{"compound": "tetragonal Hf2Ru3Sn", "space_group": "P4/mmm, no. 123", "method": "DFT-r2SCAN", "⟨q_Bader⟩(Hf) [e]": 1.63, "⟨q_Bader⟩(Ru) [e]": -1.25, "⟨q_Bader⟩(Sn) [e]": 0.50}
{"compound": "beta-copper monoiodide", "space_group": "P-3m1, no. 164", "method": "r2SCAN+rVV10 shifted to the HSE06 gap", "photon energy at which the direct absorption coefficient reaches 1 μm⁻¹ [eV]": 3.04, "calculated absorption edge offset above Eg [eV]": 0.09, "photon energy at which the direct absorption coefficient reaches 10 μm⁻¹ [eV]": 3.95, "absorption coefficient at 589 nm from direct transitions [per μm]": 0.00, "limiting efficiency of a 0.5-micrometre-thick solar cell based on the direct absorption spectrum [%]": 4.1}
{"compound": "rhombohedral KLiSr2Cl6", "space_group": "R3, no. 146", "method": "DFT-HSE06", "calculated min. direct gap [eV]": 6.80, "calculated SOC-corrected band gap [eV]": 6.78}
{"compound": "trigonal NaLiTa2S4", "space_group": "P-3m1, no. 164", "method": "r2SCAN shifted to the HSE06 gap", "calculated absorption edge offset above Eg [eV]": 0.98, "photon energy at which the direct absorption coefficient reaches 10 μm⁻¹ [eV]": 2.13, "limiting efficiency of a 0.5-micrometre-thick solar cell based on the direct absorption spectrum [%]": 9.3}